Within PET-OMAD-S (machine-learned potential), Sr$_4$Cd$_4$Pb$_3$Te$_3$ (Cm, monoclinic) is found to have a lowest optical phonon at the zone centre (negative if imaginary) of 23.68 cm⁻¹.
CdSbSnBr (Pmmn, orthorhombic) was studied in GGA-PBEsol, where its formation energy equals -0.26 eV/atom.